{"compound": "amorphous multicomponent oxide with In, Ga and Zn cations in a mole ratio of 1:3:2", "system": "O atom (bonded to 2 In and 2 Ga; to 2 In and 1 Ga without the defect; 3.95 Å from the defect) at interstitial H (charge -1; as a hydroxyl; nearest metals Zn at 2.4 Å, In at 2.7 Å, In at 2.8 Å, Ga at 2.8 Å and Ga at 3.0 Å)", "method": "r2SCAN", "remark": "such values missed their lab check; a learned potential made the glass; it may ionize in a larger cell; metals trap two of the electrons, and in HSE06 such forms are almost never as stable as charge +1", "C_Q (e²qQ/h) of ¹⁷O [MHz]": -2.63, "η_Q": 0.27}
{"compound": "the reaction CHCHC* → CHC* + CH* on Ru/Si-terminated CsCl-type RuSi(110)", "method": "optB88-vdW//rev-vdW-DF2", "remark": "not checked against measurements", "reaction energy for separately adsorbed reactants and products [eV]": 1.07}
{"compound": "CH3NH2 adsorbed on the Si-terminated HfSi(210) surface (b < c < a)", "method": "rev-vdW-DF2", "change in zero-point energy upon adsorption [eV]": 0.08, "sum of net atomic Bader charges over the adsorbate [e]": 0.02, "adsorbate-induced work function change, one adsorbate per 1.07 nm² [eV]": -0.82, "ω_max of the adsorbate (harmonic) [cm^-1]": 3409}
{"compound": "wurtzite ZnO", "space_group": "P63mc", "system": "Si on Zn's site next to Sn on Zn's site, charge +2, atom: O with 1 Si at 1.62 Å and 2 Zn at 2.05 Å, 1.6 Å from the defect", "method": "r2SCAN ΔSCF", "remark": "such values missed their lab check", "O 1s binding energy shift with respect to the pristine bulk [eV]": 1.22, "O 1s initial-state CLS vs. defect-free bulk [eV]": 0.95, "core-hole screening component of the oxygen 1s XPS chemical shift vs. the defect-free crystal [eV]": 0.27}
{"compound": "RhAl (rhodium aluminide)", "space_group": "Pm-3m", "system": "free-standing 4 nm thick (110) film, 19 atomic layers", "method": "PBEsol on rescaled r2SCAN geometries", "remark": "this method missed its lab check on elements' work functions", "work function [eV]": 4.98}
{"compound": "isolated neutral Fe–I atom pair", "system": "lowest electronic state found, relative to the separate atoms", "method": "scalar-relativistic LDA", "remark": "not checked against measurements", "V(r = 0.3 Å) [eV]": 8549.3, "V(r = 0.35 Å) [eV]": 5773.7, "V(r = 0.4 Å) [eV]": 4040.4, "V(r = 0.45 Å) [eV]": 2905.7, "V(r = 0.5 Å) [eV]": 2085.0, "V(r = 0.6 Å) [eV]": 1116.0}
{"compound": "gas-phase dissociative ionization e⁻ + InMe(iPr) → InMe⁺ + iPr + 2 e⁻", "method": "CCSD(T)//ωB97X-D3(BJ)", "remark": "not checked against measurements", "0 K thermochemical limit for the reaction [eV]": 8.13}
{"compound": "polar orthorhombic (Pca21) ZrO2 with Ce on 6.25% of the cation sites", "system": "(111) film at 0% biaxial strain, one quasi-random Zr30Ce2O64 cell, uniform polarization reversal with oxygen crossing the cation planes, through Pbcm", "method": "LDA", "remark": "not checked against measurements", "ferroelectric switching energy barrier [meV per formula unit]": 137.2, "end-point energy difference of the switching path (final minus initial) at fixed dopant arrangement [meV per formula unit]": -0.1, "P_s along c (ΔP/2) [μC cm⁻²]": 68.3}
{"compound": "methylated amorphous SiO2 with 2.8 × 10¹⁴ Si-CH3/cm² and 1.4 × 10¹⁴ OH/cm² (SiOCH model)", "system": "reaction Ru(PhEt)(Et-chd) → Ru(PhEt)* + Et-chd (Ru(PhEt)(Et-chd) = (1-ethyl-1,4-cyclohexadiene)(ethylbenzene)ruthenium) at a full inhibitor layer of (dimethylamino)trimethylsilane (bound by SiMe3(NMe2) + H* → SiC3H9* + C2H7N; 0.7 per nm²), 1.45 nm² cell, gas at 10 Pa", "method": "transition-state theory on optB88-vdW//r2SCAN+rVV10", "remark": "not checked against measurements; crowded by its periodic images; no saddle was found; one patch of a glass that a learned potential made; the products lie above the transition state; the slab may have a lower form; with estimated vibrations", "log₁₀ of the net reaction rate per surface site (s⁻¹) at 150 °C, side reactions ignored": -36.0, "log₁₀ of the net reaction rate per surface site (s⁻¹) at 250 °C, side reactions ignored": -29.1, "log₁₀ of the net reaction rate per surface site (s⁻¹) at 350 °C, side reactions ignored": -24.4}
{"compound": "NH/TiN(111) (1 ML, bulk-continuation N sites)", "system": "surface N atom (bonded to H and 3 Ti, and to Ti of the adsorbate; 0.1 Å above the adsorbate-free surface's top heavy atom; one of 2 alike) beside the adsorbed product of the step N-H* + TiCl4 → N-TiCl3* + HCl, coverage 1.08 per nm²", "method": "PBEsol ΔSCF on r2SCAN+rVV10 geometries", "remark": "its lab check passed, but had no case like this; an idealized termination; the product may have lower forms", "N 1s BE (vs. E_F, one-point calibration to experiment) [eV]": 397.04, "N 1s relative binding energy (substrate line set to zero) [eV]": -0.40}
{"compound": "Si3Ge (P-4m2) with Sb on 0.694% of the Si sites (2.5×10²⁰ cm⁻³)", "system": "ordered alloy, periodic array of neutral dopants, site beside 2 Si and 2 Ge, at the undoped r2SCAN lattice, site symmetry mm2, no spin-orbit coupling", "method": "LAK on r2SCAN geometries", "remark": "the same calculation in HSE06 missed its lab check; another form is close in energy, and other methods may prefer it", "calculated carrier-induced bandgap shift at matched electron density (undoped host, uniform neutralising background) [eV]": 0.002}
{"compound": "gas-phase reaction Al(CH2CHCH2)Cl2 → Al(CH2CHCH2)Cl + Cl", "method": "RPBE//PBE0-D3(BJ)", "remark": "not checked against measurements", "ΔH_298K of reaction [kJ/mol]": 433.2}